Calculated properties

When C49 zirconium disilicide (+3% axial strain in the [100] direction) is calculated with HSE, the lowest optical phonon at the zone centre (negative if imaginary) is 148.6 cm⁻¹.

We ran PET-OMAD-S (machine-learned potential) on tetragonal Ag2RhNb [No. 123] (lattice parameters set to NbRhCo2 values) and found that its bulk modulus is 522 GPa.

We ran GGA-PBEsol on trigonal Rb3HCl2 [No. 164] and found that its bulk modulus is 14 GPa.

We ran GGA-PBEsol on Si2SnGe [Cc] (+2% uniaxial strain along [001], other dimensions held) (remark: without LO-TO splitting) and found that its highest zone-center phonon is 461 cm-1.

We ran GGA-PBEsol on tetragonal NiCu2SiS4 [No. 121] (remark: not the ground state) and found that its elastic constant C13 is 81.55 GPa, its elastic constant C33 is 125.1 GPa, its elastic constant C44 is 39.32 GPa, its largest spin moment on one atom is 0.493 μB, its Poisson's ratio (Hill average) is 0.357 and its longitudinal speed of sound in a polycrystal is 5.634 km/s.

When Ca2MgS3 [Cc] is calculated with GGA-PBEsol, the static dielectric constant is 7.

We ran r²SCAN+D3(BJ) on monoclinic Y4Ge2BrCl3 [No. 8] and found that its formation energy is -1.9 eV/atom.

When rhombohedral AlGaNP [No. 160] ((0001) in-plane biaxial strain of +0.5%) is calculated with r²SCAN, the lowest optical phonon at the zone centre (negative if imaginary) is 131.4 cm⁻¹.